formula  symmetry  system  lab value  theory  remark  result
hexagonal tripotassium bismuthide  P6₃/mmc  Sn_Bi, 1 of 6 replaced  -  CAM-B3LYP  -  calculated widest gap near the Fermi level 0.815 eV; calculated gap between filled and empty levels 0.000 eV; net spin moment of the cell 1 μB; largest spin moment on one atom 0.566 μB
TiRu3Al2  Cmmm  (010) surface, 19.0 Å film  -  DFT (LDA)  doubtful: it includes the strain energy of another functional's geometry  surface energy 2.56 J/m2
Sc₂Se  -  thin film exposing the (100) face, film thickness ~7 Å  -  rev-vdW-DF2  -  density of states within about 0.2 eV of the Fermi level 1.110 states/eV per atom
Mo5CrC6  Imm2  -  -  DFT-PBEsol  -  density of states within about 0.4 eV of the Fermi level 0.261 states/eV per atom
orthorhombic Ta₂NbVO₁₀  Amm2  Va_O (q = 0) (site 1 of 6), 28-atom host supercell, chemical potentials taken from the elemental phases  -  hybrid DFT (HSE06)  -  defect formation energy 3.05 eV
tetragonal AgCu₃Zn₄  P4/mmm  -  -  hybrid DFT (HSE06)  -  density of states within about 0.4 eV of the Fermi level 0.206 states/eV per atom
Rb2Co2NiS4  Fmmm  (110) surface, 9.8 Å film  -  hybrid DFT (HSE06)  -  ionization energy 4.22 eV
trigonal ZrSSe  P3m1  S_Se (q = 0) (site 1 of 4), 36-atom host supercell  ZrSSe (P-3m1): band gap 1.46 eV (single crystal, n-type, approximate)  evGW@r²SCAN  -  calculated widest gap near the Fermi level 1.091 eV; calculated gap between filled and empty levels 1.091 eV